At the rVV10 level, Ca2HgI4 (space group R-3m, No. 166) shows a bulk modulus of 14 GPa. At the PET-MAD-S 1.6 (machine-learned potential) level, ordered Ru2Si0.75Ge2.25 (space group P1, No. 1) shows a bulk modulus of 162 GPa. At the MACE-MPA-0 (machine-learned potential) level, Mg3Zn3S4Se2 (space group Cm) shows a bulk modulus of 57 GPa. According to SevenNet-0 (machine-learned potential), Y2TaNbO8 (space group C2, No. 5) has a bulk modulus of 138 GPa. According to MACE-MPA-0 (machine-learned potential), CsKNa2Se2 (space group P21/m) has a bulk modulus of 20 GPa. At the DFT (PBEsol) level, SrAu4ZnIn (space group I-4m2) shows a bulk modulus of 97 GPa. At the PET-OMat-S (machine-learned potential) level, Nb2Mo6CN7 (space group P3m1) shows a bulk modulus of 341 GPa. At the PET-OMat-S (machine-learned potential) level, LaCoNiP2 (space group I-4m2, No. 119) shows a bulk modulus of 109 GPa. According to DFT (PBEsol), TiAu2Zn2 (space group Cmcm, No. 63) has a bulk modulus of 143 GPa. According to PET-OMat-S (machine-learned potential), NbCo2Ni2Ag (space group Imm2, No. 44) has a bulk modulus of 179 GPa. According to MACE-MPA-0 (machine-learned potential), Co7Pt6 (space group R-3m, No. 166) has a bulk modulus of 239 GPa. At the MACE-MPA-0 (machine-learned potential) level, Zr3Co3Zn2Hg (space group Amm2) shows a bulk modulus of 127 GPa. At the DFT (PBEsol) level, Ba3Cu6Si2Ge (space group C2/m, No. 12) shows a bulk modulus of 63 GPa. According to DFT (PBEsol), SrAu2Ga (space group P63/mmc) has a bulk modulus of 60 GPa. At the DFT (PBEsol) level, In2Se5 (space group I4/m, No. 87) shows a bulk modulus of 24 GPa. According to DFT (PBEsol), RhAsTe (space group P213, No. 198) has a bulk modulus of 137 GPa. At the MACE-MPA-0 (machine-learned potential) level, BaZrNb2O8 (space group P-3m1, No. 164) shows a bulk modulus of 64 GPa. At the MACE-MPA-0 (machine-learned potential) level, HfTiV2N4 (space group R3m, No. 160) shows a bulk modulus of 247 GPa. According to DFT (PBEsol), ordered Mg0.5Hg0.5Te (space group Pmn21, No. 31) has a bulk modulus of 39 GPa. According to MACE-MPA-0 (machine-learned potential), In4GaAlSb6 (space group C2) has a bulk modulus of 48 GPa. At the DFT (r2SCAN) level, WNi4 (space group C2/m, No. 12) shows a bulk modulus of 220 GPa. According to DFT (PBEsol), Sn3SiGe4C8 (space group Fmm2, No. 42) has a bulk modulus of 168 GPa. According to DFT (PBEsol), Al3PAs2 (space group Cmc21, No. 36) has a bulk modulus of 77 GPa. According to DFT (PBEsol), Ta3Mo5 (space group I4mm, No. 107) has a bulk modulus of 254 GPa. According to DFT (PBEsol), RbGaPH (space group P3m1, No. 156) has a bulk modulus of 39 GPa. At the N12 level, In3Al4P2As5 (space group Cm, No. 8) shows a bulk modulus of 70 GPa. At the PET-OMAD-S (machine-learned potential) level, ordered HgSe0.2Te0.8 (space group I-4, No. 82) shows a bulk modulus of 41 GPa. At the PET-OMat-S (machine-learned potential) level, NiPd3Pt4Bi8 (space group P-3m1, No. 164) shows a bulk modulus of 92 GPa. At the hybrid DFT (HSE06) level, Y2PTe (space group R-3m) shows a bulk modulus of 77 GPa. At the DFT (PBEsol) level, FeCoPt6 (space group Fm-3m, No. 225) shows a bulk modulus of 259 GPa. At the DFT (r2SCAN) level, Y2RuFe3 (space group P63/mmc, No. 194) (remark: doubtful) shows a bulk modulus of 110 GPa. According to MACE-MPA-0 (machine-learned potential), ScPt4Al3 (space group R-3m, No. 166) has a bulk modulus of 149 GPa.